DFT results

Crystal, Symmetry, Theory, Result
PbSi7C8, P3m1, PET-OMat-S (machine-learned potential), G_Hill 144.3 GPa; E_VRH 342.5 GPa; stiffness matrix element C11 399.5 GPa; stiffness matrix element C12 83.35 GPa; stiffness matrix element C13 55.76 GPa; stiffness matrix element C33 450.9 GPa
PtSnS2Se2, Pm, MACE-MPA-0+D3(BJ) (machine-learned potential), G_Hill 22.00 GPa; E_VRH 55.99 GPa
ordered Hf0.5Zr0.5NbO4, C222, SevenNet-0 (machine-learned potential), G_Hill 27.33 GPa; E_VRH 77.40 GPa; ν (Hill average) 0.416; polycrystalline longitudinal elastic wave velocity v_l 5.730 km/s; transverse acoustic velocity v_T in polycrystalline form 2.174 km/s; Θ_D (elastic) 304.9 K
NiPtRuSi6, P3m1, MACE-MPA-0 (machine-learned potential), G_Hill 23.07 GPa; E_VRH 65.97 GPa; stiffness matrix element C11 183.9 GPa; stiffness matrix element C12 141.9 GPa; stiffness matrix element C13 138.3 GPa; stiffness matrix element C33 209.0 GPa